First-principles data

Task: estimate the SevenNet-0 (machine-learned potential) result for the (101) surface of Ta2Si (I4/mcm) (5.9 Å film).
Answer: surface energy 2.38 J/m²

Q: What does GGA-PBEsol give for the (110) facet of CoNiAl<sub>2</sub> (P4/mmm) (11.9 Å film) (remark: doubtful: it includes the strain energy of another functional's geometry)?
A: The surface energy is 2.01 J/m².

Q: What does TASK give for a neutral vacancy on the carbon sublattice (site 3 of 3) in SnSi<sub>5</sub>C<sub>6</sub> (P31m) (36-atom cell) (remark: doubtful)?
A: The net spin moment of the cell is 0.221 μB and the largest spin moment on one atom is 0.019 μB.

Task: estimate the optB88-vdW result for a neutral vacancy on the niobium sublattice in NbWSi<sub>4</sub> (Cmmm) (36-atom cell).
Answer: density of states within about 0.4 eV of the Fermi level 0.297 states/eV per atom

Q: What does GGA-PBE give for Ga2AlInO6 (Cm)?
A: The mean distance from Al to its 4 nearest neighbours is 1.812 Å and the mean distance from In to its 4 nearest neighbours is 2.154 Å.

Task: estimate the PW91 result for the (010) facet of CoFe (Cmmm) (10.0 Å film).
Answer: work function 4.16 eV

Q: What does HSE give for the (11-20) facet of YAlN<sub>2</sub> (R-3m) (8.0 Å film)?
A: The calculated smallest direct gap is 1.897 eV.

Task: estimate the GGA-PBEsol result for the (10-10) facet of Ti<sub>2</sub>CO (R-3m) (5.2 Å film).
Answer: work function 4.07 eV

Q: What does GGA-PBE give for the (100) surface of HfO2 (P42/nmc) (5.4 Å film)?
A: The ionization energy is 4.81 eV.

Q: What does GGA-PBEsol give for a neutral vacancy on the manganese sublattice in Na<sub>2</sub>MnCoAs<sub>2</sub> (P-4m2) (24-atom cell) (remark: doubtful)?
A: The density of states within about 0.4 eV of the Fermi level is 0.528 states/eV per atom, the spin polarisation near the Fermi level is 5.54 %, the net spin moment of the cell is 2.262 μB and the largest spin moment on one atom is 2.446 μB.

Q: What does r²SCAN give for boron replacing carbon in otavite (cadmium carbonate) (25% B)?
A: The lattice constant a is 4.962 Å, the lattice constant c is 16.34 Å, the mean distance from the doped site to its 3 nearest neighbours is 1.363 Å and the change in volume per atom is 0.284 %.

Q: What does r²SCAN+D3(BJ) give for HfZrTi<sub>2</sub>N<sub>2</sub> (Cmmm)?
A: The density of states within about 0.4 eV of the Fermi level is 0.468 states/eV per atom.